Computed values

Compound	Symmetry	System	Method	Remark	Result
zinc-blende InP	F-43m	O on P's site, charge +1, atom: P with 4 In at 2.56 to 2.59 Å, 4.1 Å from the defect	r2SCAN ΔSCF	such values missed their lab check, which had only other elements; one k-point can split like atoms by about 0.3 eV	change in phosphorus 2p binding energy from its perfect-crystal value 0.26 eV; initial-state term of ΔE$_{B}$(P 2p) (defective minus perfect crystal) 0.28 eV; ΔE$_{B}$(P 2p) due to final-state effects (vs. the pristine host) -0.02 eV
O on N's site in a stack of amorphous ZrO2 between TiN(001) electrodes	-	4.2 Å inside the electrode from interface 1, at a site bonded to 6 Ti, 8.6×10¹³ per cm²	DFT-PBEsol	one site in one model	Q$_{Bader}$(O) -1.40 e
α-cristobalite SiO2(101) with 4.9 single silanols per nm²	-	surface O atom (bonded to Si; accepting an H bond from N, accepting 2 H bonds from O; 0.1 Å below the adsorbate-free surface's top heavy atom) beside reacted HNEtMe (turned into C3H10N (with H from the slab, with no bond to the surface)), coverage 0.61 per nm²	r2SCAN ΔSCF on r2SCAN+rVV10 geometries	its lab check passed, but had no case like this; other products may be lower	O 1s core ionization energy (relative to the vacuum level of the surface with no adsorbate, calibrated using one experimental peak) 535.81 eV; O 1s binding energy shift relative to the substrate peak -2.16 eV; initial-state O 1s chemical shift referenced to the substrate signal -1.64 eV; final-state (screening) contribution to the O 1s binding energy shift from the substrate line -0.52 eV
amorphous indium-gallium oxide (1:1 In:Ga)	-	O atom (bonded to 3 In; 3.89 Å from the defect) at interstitial H (charge -1; as H on metal; nearest metals In at 1.9 Å, In at 2.3 Å, In at 2.7 Å, In at 3.2 Å and Ga at 3.4 Å)	LAK on r2SCAN geometries	such values missed their lab check; a learned potential made the glass; usually not the lowest form at this charge	¹⁷O quadrupolar coupling constant C_Q 4.26 MHz